First-principles data

V_O + S near the interface of a-Al$_{2}$O$_{3}$ on a-InGa$_{3}$Zn$_{2}$O$_{8}$, 0.3 Å into the a-InGa$_{3}$Zn$_{2}$O$_{8}$ from interface 1; DFT-HSE06 (remark: one site in one model; includes a wider rearrangement of the stack; this method missed its lab check); transition level above valence band of amorphous InGa3Zn2O8 (+2/0) 1.73 eV
V_O–2H complex near the interface of a-HfO$_{2}$ on a-InGa$_{3}$Zn$_{2}$O$_{8}$, 2.0 Å into the a-HfO$_{2}$ from interface 1; HISS (remark: one site in one model; one charge is only metastable; the passivant doesn't stay bonded at the defect; includes a wider rearrangement of the stack; the same calculation in HSE06 missed its lab check); transition level above valence band of amorphous InGa3Zn2O8 (+4/+2) 4.26 eV